- I41/a CaWO4(001) on Pnma Sb2S3(100): r2SCAN+rVV10 interfacial work of separation 0.263 J m⁻², shortest interatomic distance across the interface 2.70 Å, dipole-induced potential shift at the interface 0.206 eV
- Pbca PdS2 (001) covered by I4_1md TaAs (001): r2SCAN+rVV10 (remark: this method failed a lab check: work of separation) interfacial work of separation 0.768 J m⁻²
- W(110) on Zr-ended CaZrO3(010) (orthorhombic perovskite structure): r2SCAN+rVV10 (remark: this method failed a lab check: a work of adhesion's change between two substrates) interfacial work of separation 1.97 J m⁻², work of adhesion Wad (at most 2γ_metal) 1.97 J m⁻², θc 120 deg
- P-3m1 MgBr2 (0001) covered by P-3m1 Ag2F (10-10), fit 2: r2SCAN+rVV10 (remark: this method failed a lab check: work of separation) interfacial work of separation 0.356 J m⁻²
- Pm-3n Nb3Pt(100) on Fm-3m LiCl(100): r2SCAN+rVV10 (remark: this method failed a lab check: work of separation) interfacial work of separation 0.763 J m⁻²
- P2_1/c NdSe2 (100) covered by F-43m CuI (100): r2SCAN+rVV10 interfacial work of separation 0.723 J m⁻², shortest interatomic distance across the interface 2.48 Å, dipole-induced potential shift at the interface 0.244 eV
- Pa-3 SrN2O6 (100) covered by Fm-3m LiBr (100): r2SCAN+rVV10 interfacial work of separation 0.252 J m⁻², shortest interatomic distance across the interface 2.03 Å, dipole-induced potential shift at the interface -0.294 eV
- Pm-3m HoMg (110) covered by Fm-3m Rh (110): r2SCAN+rVV10 interfacial work of separation 4.61 J m⁻², shortest interatomic distance across the interface 2.63 Å, work function of the film minus that of the substrate 0.758 eV
- R-3m RbPrSe2 (10-11) covered by Fm-3m NaCl (100), fit 2: r2SCAN+rVV10 interfacial work of separation 0.200 J m⁻², shortest interatomic distance across the interface 2.94 Å, dipole-induced potential shift at the interface 0.210 eV
- Fm-3m Li2O (111) covered by P6_3mc BeO (0001)A: r2SCAN+rVV10 interfacial work of separation 1.45 J m⁻², shortest interatomic distance across the interface 1.71 Å, dipole-induced potential shift at the interface 1.74 eV
- TiO2-terminated SrTiO3 (001)/V (110) interface: r2SCAN+rVV10 (remark: this method failed a lab check: a work of adhesion's change between two substrates) interfacial work of separation 3.05 J m⁻², work of adhesion Wad (at most 2γ_metal) 3.05 J m⁻², θc 87.5 deg
- Pnnm NiSb2 (101) covered by Fm-3m TiN (100): r2SCAN+rVV10 interfacial work of separation 0.961 J m⁻², shortest interatomic distance across the interface 2.91 Å, work function of the film minus that of the substrate -1.91 eV
- P4_2/nmc ZrO2 (100) covered by P4/mmm FePt (100): r2SCAN+rVV10 (remark: this method failed a lab check: work of separation) interfacial work of separation 2.00 J m⁻²
- Fm-3m LiF (100) covered by Fm-3m LiH (100): r2SCAN+rVV10 interfacial work of separation 0.881 J m⁻², shortest interatomic distance across the interface 2.01 Å, dipole-induced potential shift at the interface 0.751 eV
- R-3m KLuS2 (10-14) covered by R-3m KYS2 (10-14): r2SCAN+rVV10 interfacial work of separation 1.12 J m⁻², shortest interatomic distance across the interface 2.71 Å, dipole-induced potential shift at the interface -0.0935 eV
- I4/mmm La2O2Te (101) covered by P6_3mc MgTe (10-10): r2SCAN+rVV10 interfacial work of separation 0.702 J m⁻², shortest interatomic distance across the interface 1.95 Å, dipole-induced potential shift at the interface 3.00 eV